{"formula": "clean Ru(0001) surface", "case": "Si atom (bonded to 4 Cl) of intact adsorbed SiCl4, surface coverage 0.99 nm⁻²", "xc": "PBEsol ΔSCF on r2SCAN+rVV10 geometries", "remark": "not checked against measurements; at best metastable, as a reacted form is lower", "ΔBE(Si 2p3/2) vs. Si bonded to 4 Cl in gas-phase SiCl4, after adding the work function Φ of the adsorbate-free surface [eV]": -1.81}
{"formula": "monoclinic HfO2", "sg": "P21/c", "case": "Ni on Hf's site, net spin 1 μB at charge +1 and 2 μB at charge 0", "xc": "HISS", "remark": "the same atoms are lower as another defect; the spin is unsure", "ΔQ (+1/0) [amu^½ Å]": 2.24, "largest single-atom relaxation between charge states +1 and 0 [angstrom]": 0.25}
{"formula": "hydrogenated amorphous carbon with 36 atomic percent hydrogen (simulated as C96H54)", "case": "reaction C=C + H2O → C(OH)-CH of one molecule with one C=C bond, site-averaged over 3 representative bonds", "xc": "r2SCAN+rVV10", "remark": "this method missed its lab check on reaction energies; the glass is a bond-switching model", "ΔEr with respect to the isolated gas molecule and the empty glass host (exothermic if < 0) [eV]": 0.57}
{"formula": "an isolated pair of neutral B and V atoms", "case": "lowest electronic state found, head-on collision, by centre-of-mass energy", "xc": "scalar-relativistic ωB97M-V", "remark": "not checked against measurements", "distance of closest approach r0 at E = 1 eV [angstrom]": 1.370, "distance of closest approach r0 at E = 3 eV [angstrom]": 1.269, "distance of closest approach r0 at E = 10 eV [angstrom]": 1.092, "distance of closest approach r0 at E = 30 eV [angstrom]": 0.903, "distance of closest approach r0 at E = 100 eV [angstrom]": 0.692, "distance of closest approach r0 at E = 300 eV [angstrom]": 0.4966}
{"formula": "amorphous SiO2 with 4.1 OH/nm²", "case": "reaction O-H* + RuO4 → O-RuO3(OH)* at a full inhibitor layer of trimethoxy(propyl)silane (bound by Si(nPr)(OMe)3 + H* → SiC5H13O2* + CH4O; 2.8 per nm²), simulation cell cross-section 1.45 nm²", "xc": "r2SCAN+rVV10", "remark": "not checked against measurements; an unconfirmed saddle; one patch of a glass that a learned potential made; the slab has a lower form", "transition-state level, with the zero of energy at the separated reactants [eV]": 1.43, "activation barrier from the adsorbed state [eV]": 1.81, "ΔETS, inhibited minus uninhibited surface, each at its best site [eV]": 0.79}
{"formula": "amorphous In-Ga-Zn oxide (In:Ga:Zn = 1:3:6)", "case": "In atom (bonded to 6 O at 2.08 to 2.35 Å), defect-free, quenched sample 1", "xc": "r2SCAN with semicore states", "remark": "such values missed their lab check, which had only other elements; a learned potential made the glass", "¹¹⁵In quadrupolar coupling constant C_Q [MHz]": -129}
{"formula": "gaseous SiEt(NMe2)3", "case": "name: tris(dimethylamino)(ethyl)silane", "xc": "ωB97M-V//ωB97X-D3(BJ)", "proportion of N 2p character in the vertically ionised molecular orbital [%]": 77, "proportion of H 1s character in the vertically ionised molecular orbital [%]": 18, "RMS radius of the orbital vacated by vertical ionization [angstrom]": 2.2}
{"formula": "adsorbed layer of H atoms on Al-terminated Al3Ti(110)", "case": "cell cross-section 1.4 nm^2", "xc": "RPBE//rev-vdW-DF2", "remark": "not checked against measurements; the surface itself rearranges", "mean energy of formation per adsorbate from H2(g) at 23.6 per nm² [eV]": 0.07}
{"formula": "amorphous InGaZnO4", "case": "Zn atom (bonded to 4 O; 3.95 Å from the defect) at an O vacancy (charge +2; the missing O was bonded to 2 In, 1 Ga and 1 Zn; nearest metals In at 2.3 Å, Zn at 2.4 Å, In at 2.5 Å, Ga at 2.8 Å and Zn at 3.3 Å)", "xc": "HSE06 on r2SCAN geometries", "remark": "such values missed their lab check; a learned potential made the glass", "⁶⁷Zn quadrupole coupling C_Q (eQV_zz/h) [MHz]": 29.9}
{"formula": "wurtzite AlN", "sg": "P63mc", "case": "Zn migration by the interstitial mechanism, path: the lowest for long-range travel within one plane, charge 0", "xc": "PBEsol", "remark": "a rival form or path lies close; not checked against measurements", "migration volume ΔVm = ∂Em/∂P [Å3]": 1.6, "rate of change of the diffusion barrier with equibiaxial tensile strain in the (001) plane [meV/%]": 13, "lower limit over orientations of the slope of hopping barrier versus tensile strain, uniaxial loading along [100] [meV/%]": -5, "maximum strain derivative of the migration barrier over orientations, uniaxial stress along [100] (tensile strain positive) [meV/%]": 23}
{"formula": "single Cs atom on S-deficient freestanding monolayer 1H-WS2, one S atom removed from the top surface", "case": "at the site where it settles coming from above", "xc": "r2SCAN+rVV10", "remark": "this method missed its lab check", "out-of-plane position relative to the sheet center plane [angstrom]": 3.68}
{"formula": "β-SiC", "case": "Ga_Si defect, q = -1, n_def = 1 × 10²⁰ cm⁻³, no scattering by free carriers", "xc": "HSE06 (partly with r2SCAN force constants) + T-matrix and Boltzmann transport", "remark": "the same calculation in r2SCAN missed its lab check on dopants that give free carriers; may not be converged in the phonon mesh", "κL (300 K, defect mass perturbation only) [W/m-K]": 285}
{"formula": "anatase TiO2 with 2 Dy for Ti and 1 O vacancy in 8 formula units", "case": "lowest arrangement found, stress-free, space group P1, the ideal anatase cell's axes a ≤ b, single domain at 0 K and fixed strain", "xc": "LDA", "remark": "the same calculation in r2SCAN+rVV10 missed its lab check; the anatase cell is probably only metastable; the anatase cell is partly reconstructed", "smallest eigenvalue of the static dielectric tensor": 14.9, "median eigenvalue of the static permittivity tensor εs": 20.8, "largest eigenvalue of the static dielectric tensor": 24.2}
{"formula": "Al(CH3)3* fragmentation step giving Al(CH3)2* + CH3* on a θ-CuAl2(001) slab terminated by Al", "xc": "rev-vdW-DF2", "remark": "this method missed its lab check", "activation energy (Ea) relative to the adsorbed reactant state [eV]": 0.16, "apparent activation barrier, referenced to the gas-phase reactant [eV]": -0.82}
{"formula": "thulium-doped ZrO2, monoclinic P21/c polymorph, 12.5% cation-site substitution, 3.12% of O sites vacant as compensation", "case": "0 GPa, Zr28Tm4O62 quasirandom supercell, single configuration", "xc": "r2SCAN", "average clamped static dielectric constant": 19.0, "ε_min^S (static, smallest principal value)": 16.6, "second-largest principal static permittivity at constant strain": 19.4, "largest principal static εr at constant strain": 21.1}
{"formula": "gaseous Ni(CO)3(NMe3)", "case": "name: tricarbonyl(trimethylamine)nickel", "xc": "ωB97M-V//ωB97X-D3(BJ)", "C 2p character of the added electron's orbital in the dissociated anion [%]": 64, "O 2p character of the added electron's orbital in the dissociated anion [%]": 24, "proportion of the fragmented anion's extra-electron orbital not accounted for by shells occupied in the isolated atoms [%]": 12, "spatial extent (rms radius) of the excess-electron orbital in the fragmented anion [angstrom]": 2.3}
{"formula": "reaction Ti(CH3CH(CH3)O)3(NH3)* → Ti(CH3CH(CH3)O)3* + NH3* on N/Ti-terminated TiN(100)", "xc": "r2SCAN+rVV10//rev-vdW-DF2", "remark": "the same calculation in rev-vdW-DF2 missed its lab check; the saddle is mainly another motion than the bond's breaking", "activation energy (Ea) relative to the adsorbed reactant state [eV]": 0.29}
{"formula": "gas-phase ZnCl2⁺ production via e⁻ + ZnCl2(PH3) → ZnCl2⁺ + PH3 + 2e⁻", "xc": "CCSD(T)//ωB97X-D3(BJ)", "remark": "not checked against measurements", "thermochemical onset at 0 K [eV]": 12.14}
{"formula": "gaseous RhHF2", "case": "name: difluorohydridorhodium", "xc": "CCSD(T)//ωB97X-D3(BJ)", "remark": "not checked against measurements", "IE_v [eV]": 10.84, "adiabatic IP [eV]": 10.68, "vertical electron affinity [eV]": 2.74, "EA_adiab [eV]": 2.99, "negative-ion vertical detachment energy [eV]": 3.28}
{"formula": "fluorinated α-Al2O3(0001), with 10.2 F per nm²", "case": "top Al atom (originally bonded to 3 F and 3 O) carrying 1 hfac (the surface has 1 F fewer), in a rebuilt form of the surface, 1.37 nm² cell", "xc": "r2SCAN+rVV10", "remark": "the starting site has a lower form; the surface has many rebuilt forms, and lower ones may exist", "Bader charge of the Al atom [e]": 2.61, "overall QTAIM (Bader) charge of the ligands [e]": -0.88, "Al atom outward displacement [angstrom]": -0.07, "shortest bond length between the Al atom and the surface [angstrom]": 1.78, "remaining surface coordination of the Al atom, ligands excluded": 4}
{"formula": "H monomer on Pt(111)", "xc": "transition-state theory on r2SCAN+rVV10", "remark": "this method missed its lab check on barriers; the program warned about an electronic state", "site-to-site jump frequency per path along the easiest direction at 25 °C [s⁻¹]": 3.6e+11}
{"formula": "InF3 (01-12)", "case": "reaction In* + 3 F* + 3 HI(g) → In vacancy + InI3(g) + 3 HF(g) at a top In atom (originally bonded to 6 F), 1.17 nm^2 surface supercell", "xc": "rev-vdW-DF2//r2SCAN+rVV10", "remark": "r2SCAN+rVV10 missed its lab check on which materials etch", "ΔE_rxn per atom removed (overall reaction) [eV]": 1.53}
{"formula": "rutile TiO2 with 2 Al for Ti and 1 O vacancy in 8 formula units", "case": "lowest arrangement found, (101) film strained 50% of the way to the lattice of MoO2, space group P1", "xc": "PBEsol", "remark": "not checked against measurements", "strain energy referenced to the fully relaxed, stress-free cell [meV per formula unit]": 30.1, "in-plane stress (σxx + σyy)/2 (tensile positive) [GPa]": 6.2, "in-plane strain ε∥ applied via the basal lattice parameter (> 0 for tension) [%]": 3.27, "film in-plane strain set through cell parameter c (positive in tension) [%]": -2.96}
{"formula": "Cl on O's site in amorphous In-Zn oxide (In:Zn = 1:1)", "case": "at an O site originally bonded to Zn at 1.93 Å, In at 2.11 Å, In at 2.13 Å, In at 2.62 Å", "xc": "HSE06", "remark": "a learned potential made the glass; not checked against measurements; one site in one model; includes a lasting rearrangement of the glass; in a larger cell the conduction band may take its electrons", "E_CBM - E(+/−) [eV]": -1.16}
{"formula": "WOCl4 on clean Cu(111)", "case": "adsorbed without dissociation, 1.14/nm²", "xc": "r2SCAN+rVV10", "remark": "partly dissociated, with a bond stretched by over 18%", "net Bader charge of the adsorbate [e]": -1.01, "ΔΦ_ads [eV]": 0.58, "modulus of the adsorbate's Hirshfeld-projected spin magnetic moment [Bohr magnetons]": 0.86}
{"formula": "clean W(110) surface", "case": "tetrakis(ethylmethylamido)hafnium adsorbed on a full inhibitor layer of aniline (bound by aniline → C6H6N* + ½ H2; 2.0 per nm²), less one molecule per cell,, simulation cell cross-section 1.48 nm²", "xc": "transition-state theory on optB88-vdW//r2SCAN+rVV10", "remark": "not checked against measurements; with estimated vibrations", "Arrhenius activation energy Ea,des for desorption of the intact molecule, T = 250 °C [eV]": 1.71, "log10 k_des (k_des in s⁻¹) for desorption of the intact molecule at 150 °C": 3.7, "log10 k_des (k_des in s⁻¹) for desorption of the intact molecule at 250 °C": 7.7, "log10 k_des (k_des in s⁻¹) for desorption of the intact molecule at 350 °C": 10.3}
{"formula": "amorphous indium gallium zinc oxide with an atomic ratio of In:Ga:Zn = 1:1:2", "case": "O atom (bonded to 1 In, 1 Ga and 1 Zn; 2.66 Å from the defect) at an O vacancy holding one H (charge -1; as H on metal; the missing O was bonded to 2 In and 2 Zn; nearest metals In at 1.7 Å, Zn at 1.9 Å, Zn at 2.0 Å, Zn at 2.6 Å and Zn at 3.3 Å)", "xc": "LAK on r2SCAN geometries", "remark": "such values missed their lab check; a learned potential made the glass; it may ionize in a larger cell; metals trap two of the electrons, and in HSE06 such forms are almost never as stable as charge +1; includes a lasting rearrangement of the glass", "¹⁷O quadrupolar coupling constant C_Q [MHz]": 4.53}
{"formula": "(2×1) Si(100) with one chlorine atom chemisorbed on each atom of the surface dimers", "case": "etch step (*Si)2(*SiCl)SiCl + NH3(g) → (*Si)2(*SiCl)Si(NH2) + HCl(g) (NH3 replacing Cl), supercell cross-section 1.18 nm²", "xc": "HSE06-D3(BJ)//r2SCAN+rVV10", "remark": "r2SCAN+rVV10 missed its lab check on barriers; a higher saddle may lie on the way; the saddle covers only a later part of the step", "activation energy Ea referenced to the path's starting point [eV]": 0.62, "transition-state energy minus the sum of the isolated reactant energies [eV]": 0.43, "overall barrier height (greatest energy of any state above any preceding one, desorption steps included) [eV]": 0.62}
{"formula": "amorphous In-Ga-Zn oxide (In:Ga:Zn = 3:1:2)", "case": "O atom (neighbours Ga at 1.87 Å (which has 4 O), In at 2.17 Å (5 O), In at 2.21 Å (6 O); 2.96 Å from the defect) at an O vacancy (charge 0; the missing O was bonded to 1 In, 1 Ga and 2 Zn; nearest metals Ga at 1.7 Å, Zn at 1.8 Å, Zn at 1.9 Å, In at 2.6 Å and Ga at 3.3 Å), 1 eV broadening, energy scale calibrated to ZnO's measured peak", "xc": "LAK with a full core hole on r2SCAN geometries", "remark": "such values missed their lab check; a learned potential made the glass", "oxygen K-edge XAS onset (0.25 Mb cross-section threshold) [eV]": 531.52, "E_centroid (O K-edge XAS, 528–548 eV) [eV]": 538.29, "E_peak (O K-edge XAS, peak 1 of 2) [eV]": 534.2, "E_peak (O K-edge XAS, 2nd of 2 peaks) [eV]": 537.6}
{"formula": "Ge-H bond oxidation by H2O2 in water (SiGe cluster model GeH(SiH3)2-H)", "case": "etchant conc. 1 M, single-step oxidation, 3 added explicit H₂O", "xc": "r2SCAN-D4/SMD//B3LYP-D4", "remark": "this method missed its lab check", "relative Gibbs energy of the pre-reactive complex (25 °C, separated reactants as zero) [kJ/mol]": 29.0, "GTS − ΣG(isolated reactants) (25 °C, Ge-O and H-O formed, Ge-H and O-O cleaved, 4 H transferred) [kJ/mol]": 87.8, "relative free energy of the product complex (PC) at 25 °C, with the sum of the isolated reactants set to zero [kJ/mol]": -329.4}
{"formula": "initially bare Al(111), after adsorbing 29.0 O per nm²", "case": "0.83 nm² cell", "xc": "r2SCAN+rVV10", "remark": "a rebuilt layer, which a real surface needn't reach", "broken back-bond count per simulation cell": 72}
{"formula": "dissociation of adsorbed SiClN(CH3)2 into SiN(CH3)2* and Cl* on Si-terminated CoSi2(111)", "xc": "optB88-vdW//rev-vdW-DF2", "remark": "the same calculation in rev-vdW-DF2 missed its lab check; no saddle was found on the path", "Ea along the proposed path (from the adsorbed reactant) [eV]": 0.69}